Simulation summary

Task: estimate the r2SCAN+rVV10 result for telluronevskite (Bi<sub>3</sub>TeSe<sub>2</sub>).
Answer: ε<sub>1</sub> at 633 nm 25 and optical dielectric constant (imaginary part, 633 nm) 22

Task: estimate the DFT-r2SCAN result for Nb3Al2 [P4/mbm].
Answer: ε<sub>1</sub> at 633 nm 5.8 and optical dielectric constant (imaginary part, 633 nm) 20